{"formula": "Sc2Ti4O9", "sg": "Cc", "xc": "r2SCAN+U", "mean Bader charge (Sc) [e]": 2.08, "mean Bader charge (Ti) [e]": 2.05, "mean Bader charge (O) [e]": -1.37}
{"formula": "LiTl2IrCl6", "sg": "No. 164", "xc": "r2SCAN+rVV10", "mean Bader charge (Li) [e]": 0.91, "mean Bader charge (Tl) [e]": 0.79, "mean Bader charge (Ir) [e]": 1.00, "mean Bader charge (Cl) [e]": -0.58}
{"formula": "PdAu4Zn3", "sg": "No. 139", "xc": "r2SCAN meta-GGA", "mean Bader charge (Pd) [e]": -0.12, "mean Bader charge (Au) [e]": -0.43, "mean Bader charge (Zn) [e]": 0.61}
{"formula": "Bi6O8F", "sg": "No. 148", "xc": "r2SCAN meta-GGA", "mean Bader charge (Bi) [e]": 1.81, "mean Bader charge (O) [e]": -1.25, "mean Bader charge (F) [e]": -0.86}
{"formula": "CuGaHfSe3", "sg": "No. 63", "xc": "r2SCAN meta-GGA", "mean Bader charge (Cu) [e]": 0.32, "mean Bader charge (Ga) [e]": 0.63, "mean Bader charge (Hf) [e]": 2.06, "mean Bader charge (Se) [e]": -1.00}
{"formula": "C21H40N8O11", "sg": "No. 1", "xc": "r2SCAN+rVV10", "mean Bader charge (C) [e]": 0.69, "mean Bader charge (H) [e]": 0.25, "mean Bader charge (O) [e]": -1.26, "mean Bader charge (N) [e]": -1.33}
{"formula": "CaAl", "sg": "No. 63", "xc": "r2SCAN meta-GGA", "mean Bader charge (Ca) [e]": 1.31, "mean Bader charge (Al) [e]": -1.31}
{"formula": "FeCo6Zn", "sg": "No. 187", "xc": "r2SCAN meta-GGA", "mean Bader charge (Fe) [e]": 0.27, "mean Bader charge (Co) [e]": -0.05, "mean Bader charge (Zn) [e]": 0.06}
{"formula": "ThRuHg", "sg": "No. 63", "xc": "r2SCAN meta-GGA", "mean Bader charge (Th) [e]": 1.50, "mean Bader charge (Ru) [e]": -1.10, "mean Bader charge (Hg) [e]": -0.40}
{"formula": "HfRuPt2", "sg": "P4/mmm", "xc": "r2SCAN meta-GGA", "mean Bader charge (Hf) [e]": 1.87, "mean Bader charge (Ru) [e]": -0.24, "mean Bader charge (Pt) [e]": -0.81}
{"formula": "Pd6CuGa5", "sg": "No. 10", "xc": "r2SCAN meta-GGA", "mean Bader charge (Pd) [e]": -0.53, "mean Bader charge (Cu) [e]": 0.22, "mean Bader charge (Ga) [e]": 0.60}
{"formula": "BaGa2H2", "sg": "No. 164", "xc": "r2SCAN meta-GGA", "mean Bader charge (Ba) [e]": 1.38, "mean Bader charge (Ga) [e]": -0.13, "mean Bader charge (H) [e]": -0.55}
{"formula": "Tl4CdF6", "sg": "No. 167", "xc": "r2SCAN meta-GGA", "mean Bader charge (Tl) [e]": 0.85, "mean Bader charge (Cd) [e]": 1.44, "mean Bader charge (F) [e]": -0.81}
{"formula": "PtZn2", "sg": "Cmcm", "xc": "r2SCAN meta-GGA", "mean Bader charge (Pt) [e]": -0.95, "mean Bader charge (Zn) [e]": 0.48}
{"formula": "titania", "sg": "No. 62", "xc": "r2SCAN meta-GGA", "mean Bader charge (Ti) [e]": 2.33, "mean Bader charge (O) [e]": -1.16}
{"formula": "SrTaAsO6", "sg": "P312", "xc": "r2SCAN meta-GGA", "mean Bader charge (Sr) [e]": 1.72, "mean Bader charge (Ta) [e]": 3.01, "mean Bader charge (As) [e]": 2.88, "mean Bader charge (O) [e]": -1.27}
{"formula": "Er2Pd2In", "sg": "No. 127", "xc": "r2SCAN meta-GGA", "mean Bader charge (Er) [e]": 1.59, "mean Bader charge (Pd) [e]": -1.35, "mean Bader charge (In) [e]": -0.48}
{"formula": "Ba2HfTiS6", "sg": "No. 166", "xc": "r2SCAN meta-GGA", "mean Bader charge (Ba) [e]": 1.58, "mean Bader charge (Hf) [e]": 2.21, "mean Bader charge (Ti) [e]": 1.89, "mean Bader charge (S) [e]": -1.21}
{"formula": "strontium chlorapatite (Sr5(PO4)3Cl)", "xc": "r2SCAN meta-GGA", "mean Bader charge (Sr) [e]": 1.68, "mean Bader charge (P) [e]": 3.86, "mean Bader charge (O) [e]": -1.60, "mean Bader charge (Cl) [e]": -0.83}
{"formula": "Ge2S3I2", "sg": "No. 147", "xc": "r2SCAN+rVV10", "mean Bader charge (Ge) [e]": 1.29, "mean Bader charge (S) [e]": -0.70, "mean Bader charge (I) [e]": -0.24}
{"formula": "MgZn", "sg": "No. 62", "xc": "r2SCAN meta-GGA", "mean Bader charge (Mg) [e]": 1.50, "mean Bader charge (Zn) [e]": -1.50}
{"formula": "CaLaAgF6", "sg": "No. 143", "xc": "r2SCAN meta-GGA", "mean Bader charge (Ag) [e]": 0.78, "mean Bader charge (Ca) [e]": 1.71, "mean Bader charge (La) [e]": 2.35, "mean Bader charge (F) [e]": -0.81}
{"formula": "Sr2PdZnN", "sg": "No. 11", "xc": "r2SCAN meta-GGA", "mean Bader charge (Sr) [e]": 1.40, "mean Bader charge (Pd) [e]": -1.23, "mean Bader charge (Zn) [e]": 0.20, "mean Bader charge (N) [e]": -1.77}
{"formula": "Na2Sr2US6", "sg": "No. 12", "xc": "r2SCAN+rVV10", "mean Bader charge (Na) [e]": 0.87, "mean Bader charge (Sr) [e]": 1.52, "mean Bader charge (U) [e]": 2.21, "mean Bader charge (S) [e]": -1.16}
{"formula": "tantalum disilicide", "sg": "No. 139", "xc": "r2SCAN meta-GGA", "mean Bader charge (Ta) [e]": 0.95, "mean Bader charge (Si) [e]": -0.47}
{"formula": "CuMn3O8", "sg": "R-3m", "xc": "r2SCAN+U+rVV10", "mean Bader charge (Cu) [e]": 1.44, "mean Bader charge (Mn) [e]": 2.00, "mean Bader charge (O) [e]": -0.93}
{"formula": "YPd6As4", "sg": "No. 187", "xc": "r2SCAN meta-GGA", "mean Bader charge (Y) [e]": 1.80, "mean Bader charge (Pd) [e]": -0.17, "mean Bader charge (As) [e]": -0.19}
{"formula": "C9H12N2O5", "sg": "C2", "xc": "r2SCAN+rVV10", "mean Bader charge (C) [e]": 0.62, "mean Bader charge (H) [e]": 0.26, "mean Bader charge (O) [e]": -1.25, "mean Bader charge (N) [e]": -1.21}
{"formula": "Sr3In2As4", "sg": "Pnnm", "xc": "r2SCAN+rVV10", "mean Bader charge (Sr) [e]": 1.43, "mean Bader charge (In) [e]": 0.67, "mean Bader charge (As) [e]": -1.41}
{"formula": "RhIn6Sb2", "sg": "No. 189", "xc": "r2SCAN+rVV10", "mean Bader charge (Rh) [e]": -1.00, "mean Bader charge (In) [e]": 0.36, "mean Bader charge (Sb) [e]": -0.59}
{"formula": "LiTl2HgBr5", "sg": "No. 36", "xc": "r2SCAN+rVV10", "mean Bader charge (Li) [e]": 0.89, "mean Bader charge (Tl) [e]": 0.69, "mean Bader charge (Hg) [e]": 0.77, "mean Bader charge (Br) [e]": -0.61}
{"formula": "Hf2Co3CuAl2", "sg": "No. 156", "xc": "r2SCAN meta-GGA", "mean Bader charge (Hf) [e]": 1.56, "mean Bader charge (Co) [e]": -1.55, "mean Bader charge (Cu) [e]": -1.35, "mean Bader charge (Al) [e]": 1.43}